Simulation summary

At the CCSD(T)//PBE0-D3(BJ) level, the gas-phase reaction LaCp2(NMe2) → LaCp2 + NMe2 (remark: not checked against measurements; a large T1 diagnostic) shows a bond dissociation enthalpy at 298 K of 346.8 kJ mol⁻¹.

At the unimolecular rate theory on PBE0-D3(BJ) level, gaseous NHCHCHNH (10 Pa in 100 Pa of N2) (remark: the same calculation in ωB97M-V missed its lab check on main-group rates; faster routes may be missing) shows an upper-limit log10 k$_{tot}$ (k$_{tot}$ in s⁻¹), single-step unimolecular dissociation, all channels, 100 °C of -34.3, an upper-limit log10 k$_{tot}$ (k$_{tot}$ in s⁻¹), single-step unimolecular dissociation, all channels, 200 °C of -23.3, an upper-limit log10 k$_{tot}$ (k$_{tot}$ in s⁻¹), single-step unimolecular dissociation, all channels, 300 °C of -16.2, an upper-limit log10 k$_{tot}$ (k$_{tot}$ in s⁻¹), single-step unimolecular dissociation, all channels, 400 °C of -11.3 and a temperature at which the maximum estimate of the total one-step unimolecular dissociation rate reaches 0.01 s⁻¹ of 760 °C.

At the optB88-vdW//rev-vdW-DF2 level, an adlayer of N(CH3)2 on Mo/Si-terminated tetragonal MoSi2(110) (1.25 nm² cell) (remark: not checked against measurements; a forced packing, past saturation) shows an adlayer energy of formation normalized per adsorbate, 6.4 adsorbates per nm², reference gases CH$_{4}$, NH$_{3}$ and H$_{2}$ of 1.88 eV.

At the r2SCAN+rVV10 level, Hf(NEt2)4 adsorbed on amorphous SiO2 with 4.1 Si-CH3 per nm² (coverage 0.34 per nm², intact) (remark: one small patch, and a learned potential made the glass) shows an adsorbate charge state from Bader charge analysis (net charge, electron gain negative) of 0.01 e and an E$_{vac}$(after adsorption) − E$_{vac}$(before adsorption) of 0.09 eV.

At the LAK + defect scattering theory level, argon on the cobalt site (Ar$_\text{Co}$) in CoSi (space group P2$_{1}$3) (remark: not checked against measurements; only the initial slope, as a whole at.% may add far less; may not be converged with the cell's size) shows a Δρ$_{0}$/c in the dilute limit of 1810 μΩ cm per at.%.

According to PBEsol, the band of the bend of SiH bonded to Ge and two Si (2 modes per cell) at the reacting site after the step SiH2Cl2(g) → SiHCl2* + H* (at the two atoms of one dimer (bare Si and bare Si)) on clean Si0.75Ge0.25(001)-2×1 (cell area 2.4 nm²) (remark: the product may have lower forms) has an ω$_{harm}$ (intensity-weighted mean) of 578 cm-1.

According to HSE06 on r2SCAN geometries, a Ga atom (bonded to 4 O; to 5 O without the defect; 2.07 Å from the defect) at an O vacancy (charge +2; the missing O was bonded to 3 In and 1 Ga; nearest metals Ga at 2.1 Å, In at 2.4 Å, In at 2.6 Å, Ga at 3.2 Å and In at 3.3 Å) in amorphous oxide of In and Ga in the atomic ratio 2:1 (remark: such values missed their lab check; a learned potential made the glass) has a ⁷¹Ga quadrupolar coupling constant C_Q of -13.0 MHz.

At the ωB97X-D3(BJ) level, gaseous VO(NH2)⁻ (quartet, anion of: amidooxovanadium) shows a stockholder (Hirshfeld) charge on V of -0.11 e, a stockholder (Hirshfeld) charge on O of -0.55 e, a net Hirshfeld charge on the amido (NH2) group of -0.34 e, a spin population (Hirshfeld) of the vanadium atom of 3.03, a spin population (Hirshfeld) of the oxygen atom of -0.08 and a spin population of the amido fragment from Hirshfeld analysis of 0.05.